Calculated properties

DFT-HSE06 predicts that Na$_2$CrPN$_4$ [I$\bar{4}$] has a calculated least direct gap of 1.67 eV.